Computed values

1. Nb4Si3 (I4/mmm): r²SCAN formation energy per atom -0.39 eV/atom
2. Mo8Ru (I4/mmm): PBEsol (remark: without LO-TO splitting) maximum zone-center phonon frequency (no LO-TO splitting) 249 cm-1
3. C2FeY (P4/nmm): OFR2 N(E) within ~0.2 eV of EF 0.450 states/eV per atom, spin polarization near EF -48.52 %, largest atomic spin magnetic moment 1.055 Bohr magnetons
4. As2Ni2Yb (I4/mmm), (100) in-plane biaxial strain of +2%, no out-of-plane cell relaxation: SevenNet-0 (machine-learned potential) strain energy 9.268 meV per atom, mean in-plane stress (negative in compression) 4.348 GPa
5. C12H10Cl2ZnN2O4 (P-1), under uniaxial strain of -3% in the [100] direction: rVV10 strain energy 0.983 meV per atom, uniaxial normal stress (compression negative) -0.996 GPa
6. Bi2Te3 (C2/m): r2SCAN+D3(BJ) formation energy per atom -0.26 eV/atom [lab value: Bi2Te3 (R-3m): formation enthalpy -77.4 kJ/mol, or -0.16 eV/atom (298 K)]
7. Nb2PtS8Ti (P3m1), P = 3 GPa: HSE06+D3(BJ) N(E) within ~0.4 eV of EF 0.279 states/eV per atom
8. Ag2F5In (Cmcm), biaxially strained by -1% in the (010) plane: PBEsol harmonic mean of the directional hole effective masses 3.022 m_0
9. ordered MnSi0.5Ge0.5 (P21), biaxially strained by -0.8% in the (001) plane: PET-OMat-S (machine-learned potential) cell volume per atom 12.4 Å^3/atom
10. wadsleyite (Mg2O4Si) (Imma), biaxially strained by +3.6% in the (001) plane: r²SCAN strain energy 25.41 meV per atom, mean in-plane stress (negative in compression) 11.24 GPa
11. S5TeZn6 (P31m): PBEsol θD from the mean sound velocity 318.0 K
12. Ca3Ga3O14SbSi2 (P321): r²SCAN me* 0.46 m_0
13. CoCu6 (R-3): r²SCAN cell volume per atom 11.5 Å^3/atom
14. MgZn5 (P-62m): MS1 calculated band gap 0.00 eV [lab value: MgZn5 (phase not stated): band gap 0 eV (metallic, no gap)]
15. ordered Ba0.25Sr0.75O2 (Pmm2), [001]–[100] shear strain: +3.38%: PBEsol median energy of optical transitions 9.349 eV, strain energy 2.263 meV per atom, shear stress component 1.192 GPa
16. CoHf4Ni3Si4 (Pm): MACE-MPA-0 (machine-learned potential) compression modulus 166 GPa
17. CsGeTaS5 (P-1), at 2 GPa: r²SCAN (remark: doubtful) harmonic mean of the directional hole effective masses 0.661 m_0
18. Al2Ir2MnNiSc2 (P-4m2): r²SCAN (remark: doubtful) calculated band gap 0.00 eV
19. ordered Ge0.9Sn0.1 (I-4): GFN1-xTB (tight binding) softest optical mode frequency at q = 0 (negative if unstable) 68.85 cm-1
20. Al4Nb2Zr (I4/mmm): r²SCAN formation energy per atom -0.47 eV/atom
21. Au4CaIn2 (I4/mmm): HSE06 calculated band gap 0.00 eV
22. InCuTiCl6 (P312), -0.75% biaxial strain in the (0001) plane: BEEF-vdW calculated lowest direct bandgap 0.524 eV
23. MnPd4CuGa2 (P4/mmm): PBEsol cell volume per atom 13.8 Å^3/atom
24. HfMgO3 (R-3): r²SCAN D_calc 7.338 g/cm³, ⟨dNN⟩ 2.027 Å, a 5.286 Å, c lattice constant 14.07 Å, mean distance between the magnesium site and the 6 closest atoms 2.130 Å